When carbon-site arsenic (As_C) (site 1 of 4) in orthorhombic SnSi5C4Ge2 in Pmm2 (on 1 of 16 sublattice sites) is calculated with GFN1-xTB (tight binding), the density of states within about 0.4 eV of the Fermi level is 0.087 states/eV per atom.